DFT results

r2SCAN+rVV10 run on perovskite cell of 8 BaTiO₃ units with co-substitution of 4 Ba by La and 4 Ti by Ga, one quasi-random cell, stress-free, space group Cc (remark: not checked against measurements) finished: mean bond distance around Ba = 2.824 angstrom, smallest nearest-neighbor distance around Ba = 2.706 angstrom, effective co-ordination number of barium = 11.7, largest barium shift from the ideal position = 0.05 angstrom, mean bond distance around La = 2.692 angstrom, smallest nearest-neighbor distance around La = 2.544 angstrom
r2SCAN+rVV10 run on perovskite cell of 8 BaZrO₃ units with co-substitution of 1 Zr by Ta and 1 O by N, lowest arrangement found, stress-free, space group P4 (remark: not checked against measurements; its symmetry isn't settled) finished: mean bond distance around Ba = 2.957 angstrom, smallest nearest-neighbor distance around Ba = 2.897 angstrom, effective co-ordination number of barium = 12.0, largest barium shift from the ideal position = 0.04 angstrom, mean bond distance around Zr = 2.099 angstrom, smallest nearest-neighbor distance around Zr = 2.080 angstrom
r2SCAN+rVV10 run on BaTiO₃/BaSnO₃ superlattice (perovskite structure, (111) orientation), 3 and 1 cation planes in turn, stress-free, space group C2 (remark: not checked against measurements) finished: mean bond distance around Ba = 2.844 angstrom, smallest nearest-neighbor distance around Ba = 2.780 angstrom, effective co-ordination number of barium = 12.0, largest barium shift from the ideal position = 0.07 angstrom, mean bond distance around Ti = 1.976 angstrom, smallest nearest-neighbor distance around Ti = 1.895 angstrom